First-principles data

the first intermediate in the aqueous cleavage of the Si-Si bond of Si(SiH3)2F-SiH3 (a cluster model of silicon) by water (helped by NH3), 3 further explicit waters, etchant at 1 mol/L, associative path; at this point: adduct by ωB97M-V/SMD//B3LYP-D4 → WBI of the Si–Si bond to the leaving group 0.97, q_IAO(central Si) 0.52 e, IAO charge on the leaving Si 0.39 e, WBI of the newly formed Si–O bond 0.60
the second transition state in the aqueous cleavage of the Si-Si bond of Si(OH)3-Si(GeH3)3 (a cluster model of SiGe) by OH⁻, 3 further explicit waters, etchant at 1 mol/L, associative path; at this point: Si-Si breaks by ωB97M-V/SMD//B3LYP-D4 → WBI of the Si–Si bond to the leaving group 0.49, q_IAO(central Si) 1.73 e, IAO charge on the leaving Si -0.28 e
intermediate in aqueous HO2⁻ oxidation of the Si-Si bond in the SiF3-SiH2OH silicon cluster model, 3 further explicit waters, etchant at 1 mol/L, multistep oxidation; at this point: adduct by ωB97M-V/SMD//B3LYP-D4 → WBI of the Si–Si bond to the leaving group 0.83, q_IAO(central Si) 1.62 e, IAO charge on the leaving Si 0.72 e, WBI of the newly formed Si–O bond 0.55
the first transition state in the aqueous cleavage of the Si-Si bond of SiH(SiH3)(OH)-SiH3 (a cluster model of silicon) by NH2O⁻, 3 further explicit waters, etchant at 1 mol/L, associative path; at this point: Si-O forms and H transfer by ωB97M-V/SMD//B3LYP-D4 → WBI of the Si–Si bond to the leaving group 0.94, q_IAO(central Si) 0.72 e, IAO charge on the leaving Si 0.32 e, Wiberg bond index (WBI) for the incipient Si–O bond 0.19
the intermediate in the aqueous cleavage of the Si-Si bond of SiF3-SiH2CH3 (a cluster model of carbon-doped silicon) by HF, 3 further explicit waters, etchant at 1 mol/L, associative path; at this point: adduct by ωB97M-V/SMD//B3LYP-D4 → WBI of the Si–Si bond to the leaving group 0.90, q_IAO(central Si) 1.65 e, IAO charge on the leaving Si 0.54 e
second transition state in the aqueous cleavage of the Si-Si bond of Si(OH)3-Si(OH)3 (a cluster model of silicon) by HF, 3 further explicit waters, etchant at 1 mol/L, associative path; at this point: Si-Si breaks by ωB97M-V/SMD//B3LYP-D4 → WBI of the Si–Si bond to the leaving group 0.30, q_IAO(central Si) 1.85 e, IAO charge on the leaving Si 1.00 e
first intermediate in the aqueous cleavage of the Si-Si bond of SiH(OH)-SiH2 in the ring SiH(OH)(SiH2)5 (a cluster model of amorphous silicon) by OH⁻, 3 further explicit waters, etchant at 1 mol/L, associative path; at this point: adduct by ωB97M-V/SMD//B3LYP-D4 → WBI of the Si–Si bond to the leaving group 0.90, q_IAO(central Si) 0.95 e, IAO charge on the leaving Si 0.11 e
transition state in the aqueous cleavage of the Si-Si bond of SiH2(SiH3)-SiH3 (a cluster model of silicon) by water, 4 further explicit waters, in pure water, direct path with no adduct; at this point: Si-O forms, Si-Si breaks and 4 H transfers by ωB97M-V/SMD//B3LYP-D4 → WBI of the Si–Si bond to the leaving group 0.42, q_IAO(central Si) 0.68 e, IAO charge on the leaving Si -0.11 e, Wiberg bond index (WBI) for the incipient Si–O bond 0.54
second transition state in the aqueous oxidation of the Si-Si bond of Si(SiH3)2F-SiH3 (a cluster model of silicon) by H2O2 with HF, 3 further explicit waters, etchant at 1 mol/L, its parts already together, multistep oxidation; at this point: Si-O forms, Si-Si breaks, O-O breaks and 3 H transfers by ωB97M-V/SMD//B3LYP-D4 → WBI of the Si–Si bond to the leaving group 0.77, q_IAO(central Si) 0.69 e, IAO charge on the leaving Si 0.39 e
first transition state in the aqueous cleavage of the Si-Si bond of Si(OH)-Si at a corner of a ten-atom cage cut from silicon and capped with H, as on a (111) face (a cluster model of silicon) by OH⁻ with N(CH3)4⁺, 3 further explicit waters, etchant at 1 mol/L, its parts already together, direct path with no adduct; at this point: Si-O forms, Si-Si breaks and H transfer by ωB97M-V/SMD//B3LYP-D4 → WBI of the Si–Si bond to the leaving group 0.80, q_IAO(central Si) 0.70 e, IAO charge on the leaving Si 0.07 e, Wiberg bond index (WBI) for the incipient Si–O bond 0.25
the second intermediate in the aqueous oxidation of the Si-Si bond of SiH2(NH2)-SiH3 (a cluster model of silicon-rich nitride) by HO2⁻, 3 further explicit waters, etchant at 1 mol/L, multistep oxidation; at this point: adduct by ωB97M-V/SMD//B3LYP-D4 → WBI of the Si–Si bond to the leaving group 0.89, q_IAO(central Si) 0.89 e, IAO charge on the leaving Si 0.27 e, WBI of the newly formed Si–O bond 0.41
transition state in the aqueous cleavage of the Si-Si bond of SiH3-SiH3 (a cluster model of silicon) by water, 2 further explicit waters, in pure water, direct path with no adduct; at this point: Si-O forms, Si-Si breaks and H transfer by ωB97M-V/SMD//B3LYP-D4 → WBI of the Si–Si bond to the leaving group 0.38, q_IAO(central Si) 0.88 e, IAO charge on the leaving Si -0.15 e, Wiberg bond index (WBI) for the incipient Si–O bond 0.64